Computed values

1. gaseous MoOCl(OEt)⁺, doublet, cation of: chloro(ethoxo)oxomolybdenum: ωB97X-D3(BJ) length of the shortest bond between central Mo and ligand O 1.631 Å, largest Mo–O separation between centre and ligand 1.766 Å, Mo–Cl separation 2.190 Å, θ_min(Cl–Mo–O) 113 degrees, maximum Cl-Mo-O angle 117 degrees, θ(O–Mo–O) 112 degrees
2. gaseous MoOCl(OH), name: chloro(hydroxo)oxomolybdenum: ωB97X-D3(BJ) length of the shortest bond between central Mo and ligand O 1.650 Å, largest Mo–O separation between centre and ligand 1.887 Å, Mo–Cl separation 2.284 Å, θ_min(Cl–Mo–O) 115 degrees, maximum Cl-Mo-O angle 117 degrees, θ(O–Mo–O) 128 degrees
3. gaseous Mo(O2CH)3⁺, triplet, cation of: tris(formato)molybdenum: ωB97X-D3(BJ) length of the shortest bond between central Mo and ligand O 1.993 Å, largest Mo–O separation between centre and ligand 2.117 Å, narrowest O–Mo–O angle 63 degrees, largest oxygen–molybdenum–oxygen bond angle 171 degrees
4. gaseous MoO2(OEt)2: PBE0-D3(BJ) min. d(Mo-O) (central atom–ligand) 1.680 Å, longest Mo-O bond length, centre to ligand 1.857 Å, intrinsic atomic orbital partial charge on the central molybdenum 1.81 e, Bader partial charge on the Mo centre 2.71 e
5. gaseous MoO2Cl2(AsH3)⁻, doublet, in loosely held pieces, anion of: (arsine)dichlorodioxomolybdenum: ωB97X-D3(BJ) d_min(Mo–O) 1.702 Å, d_min(Mo–Cl) 2.349 Å, Mo–As separation 3.903 Å
6. gaseous MoO2(OMe)2⁺, doublet, cation of: dimethoxodioxomolybdenum: ωB97X-D3(BJ) length of the shortest bond between central Mo and ligand O 1.645 Å, largest Mo–O separation between centre and ligand 1.851 Å, narrowest O–Mo–O angle 103 degrees, largest oxygen–molybdenum–oxygen bond angle 111 degrees
7. gaseous MoO(acac), name: (acetylacetonato)oxomolybdenum: ωB97X-D3(BJ) (remark: a ground state's spin is unsure) length of the shortest bond between central Mo and ligand O 1.659 Å, largest Mo–O separation between centre and ligand 1.998 Å, narrowest O–Mo–O angle 91 degrees, largest oxygen–molybdenum–oxygen bond angle 135 degrees
8. gaseous MoO2(OH)⁻, singlet, anion of: hydroxodioxomolybdenum: ωB97X-D3(BJ) length of the shortest bond between central Mo and ligand O 1.714 Å, largest Mo–O separation between centre and ligand 1.936 Å, narrowest O–Mo–O angle 117 degrees, largest oxygen–molybdenum–oxygen bond angle 122 degrees
9. gaseous MoOCl(OiPr)⁺, doublet, cation of: chloro(isopropoxo)oxomolybdenum: ωB97X-D3(BJ) length of the shortest bond between central Mo and ligand O 1.632 Å, largest Mo–O separation between centre and ligand 1.761 Å, Mo–Cl separation 2.192 Å, θ_min(Cl–Mo–O) 113 degrees, maximum Cl-Mo-O angle 117 degrees, θ(O–Mo–O) 112 degrees
10. gaseous MoO2(OMe)2, name: dimethoxodioxomolybdenum: ωB97X-D3(BJ) length of the shortest bond between central Mo and ligand O 1.677 Å, largest Mo–O separation between centre and ligand 1.855 Å, narrowest O–Mo–O angle 109 degrees, largest oxygen–molybdenum–oxygen bond angle 110 degrees
11. gaseous MoO2Cl(OMe)⁺, doublet, cation of: chloro(methoxo)dioxomolybdenum: ωB97X-D3(BJ) length of the shortest bond between central Mo and ligand O 1.646 Å, largest Mo–O separation between centre and ligand 2.061 Å, Mo–Cl separation 2.204 Å, θ_min(Cl–Mo–O) 112 degrees, maximum Cl-Mo-O angle 115 degrees, narrowest O–Mo–O angle 105 degrees
12. gaseous MoO2(acac)2⁺, doublet, cation of: bis(acetylacetonato)dioxomolybdenum: ωB97X-D3(BJ) length of the shortest bond between central Mo and ligand O 1.655 Å, largest Mo–O separation between centre and ligand 2.360 Å, narrowest O–Mo–O angle 74 degrees, largest oxygen–molybdenum–oxygen bond angle 167 degrees